First-principles data

| crystal | space group | case | method | surface formation energy [J/m2] |
|---|---|---|---|---|
| (100) Mg2ZnO3 surface | C2/m | 19.2 Å film | PET-OMAD-S (machine-learned potential) | 0.83 |